Computed values

Hf2GaC (R3m)
functional: optB88-vdW
density of states within about 0.4 eV of the Fermi energy: 0.335 states/eV per atom

YCuO3 (Pbcm), (010) surface, 6.1 Å film
functional: MACE-MPA-0 (machine-learned potential)
surface energy: 1.06 J m⁻²